Simulation summary

Formula	Space group	Theory	Remark	Result
BaPbWO6	P312	r2SCAN+rVV10	doubtful	hole eff. mass (directional harmonic avg.) 4.639 m₀
Ba4 O3 Te1	Pm-3m	hybrid DFT (HSE06)	-	hole eff. mass (directional harmonic avg.) 0.453 m₀
ordered GaI1.5Br0.5	C2	r2SCAN+D3(BJ)	doubtful: it relaxed to a cell whose proportions differ from the given one's by over 8%	hole eff. mass (directional harmonic avg.) 0.925 m₀; Voigt–Reuss–Hill shear modulus 5.15 GPa; isotropic Young's modulus in the Voigt–Reuss–Hill (VRH) scheme 12.96 GPa; largest normal-mode wavenumber at the simulation cell's Brillouin-zone center 298.9 cm-1; enthalpy of mixing ΔH_mix from the C2/m end members GaI2 and GaBr2 6.864 meV per atom; Poisson's ratio from the Hill-averaged bulk and shear moduli 0.259
Ag1 Al2 Li1 S4	I-42m	vdW-DF2	doubtful	hole eff. mass (directional harmonic avg.) 1.232 m₀
Li2 Na1 O4 V1	I-42m	DFT-PBEsol	-	hole eff. mass (directional harmonic avg.) 3.223 m₀; Voigt–Reuss–Hill shear modulus 24.70 GPa; isotropic Young's modulus in the Voigt–Reuss–Hill (VRH) scheme 64.17 GPa; elastic constant C11 126.5 GPa; elastic constant C12 36.73 GPa
strontium pyroniobate (Sr2Nb2O7)	C2/m	DFT (r2SCAN)	-	hole eff. mass (directional harmonic avg.) 1.977 m₀; Voigt–Reuss–Hill shear modulus 21.97 GPa; isotropic Young's modulus in the Voigt–Reuss–Hill (VRH) scheme 60.47 GPa; Poisson's ratio from the Hill-averaged bulk and shear moduli 0.376; polycrystalline P-wave velocity 5.265 km s⁻¹
NaBaLaCl6	P3	WC	doubtful	hole eff. mass (directional harmonic avg.) 1.028 m₀
O6 Sc2 Sr1 Ti1	P-3m1	DFT-PBEsol	doubtful	hole eff. mass (directional harmonic avg.) 1.481 m₀
Cl4 Cs1 F2 K1 Mn1	I-4m2	r2SCAN+rVV10	doubtful	hole eff. mass (directional harmonic avg.) 1.304 m₀
Zn2OCl2	P-3m1	PBEsol+D3	-	hole eff. mass (directional harmonic avg.) 0.965 m₀; Voigt–Reuss–Hill shear modulus 16.91 GPa; isotropic Young's modulus in the Voigt–Reuss–Hill (VRH) scheme 45.48 GPa; elastic constant C11 115.2 GPa; elastic constant C12 72.86 GPa
As1 Li1 Ru1 Ti1	F-43m	AM05	-	hole eff. mass (directional harmonic avg.) 0.786 m₀
Cs1 O2 Rb1 Zn1	I4mm	BLYP	doubtful	hole eff. mass (directional harmonic avg.) 2.270 m₀
Bi4 O4 S1 Te1	Cmmm	DFT-PBEsol	doubtful: it relaxed to a cell whose proportions differ from the given one's by over 8%	hole eff. mass (directional harmonic avg.) 0.460 m₀; Voigt–Reuss–Hill shear modulus 33.30 GPa; isotropic Young's modulus in the Voigt–Reuss–Hill (VRH) scheme 88.33 GPa; largest normal-mode wavenumber at the simulation cell's Brillouin-zone center 460.9 cm-1; enthalpy of mixing ΔH_mix from the I4/mmm end members Bi2O2Te and Bi2O2S 20.83 meV per atom; Poisson's ratio from the Hill-averaged bulk and shear moduli 0.326
Hg1 Mg1 P4 Sn2	I-4	DFT-PBEsol	-	hole eff. mass (directional harmonic avg.) 0.206 m₀; Voigt–Reuss–Hill shear modulus 27.94 GPa; isotropic Young's modulus in the Voigt–Reuss–Hill (VRH) scheme 73.07 GPa; elastic constant C11 87.30 GPa; elastic constant C12 51.95 GPa
Au1 Cl1 I2 Li4	P2/m	DFT (r2SCAN)	-	hole eff. mass (directional harmonic avg.) 0.435 m₀
Mg4GeSe4S	Cm	DFT-PBEsol	-	hole eff. mass (directional harmonic avg.) 0.208 m₀; Voigt–Reuss–Hill shear modulus 43.16 GPa; isotropic Young's modulus in the Voigt–Reuss–Hill (VRH) scheme 106.5 GPa; largest normal-mode wavenumber at the simulation cell's Brillouin-zone center 248.1 cm-1; enthalpy of mixing ΔH_mix from the I4 end members Mg4GeS5 and Mg4GeSe5 5.902 meV per atom; Poisson's ratio from the Hill-averaged bulk and shear moduli 0.234